compound & space group & case & functional & ⟨δ⟩ relative to CaSnO₃ or SnO₂ [mm/s] \\
\hline
Sc₂AgAuSn₂ & Pm & 119Sn Mössbauer spectrum & DFT (r2SCAN) & 1.66 \\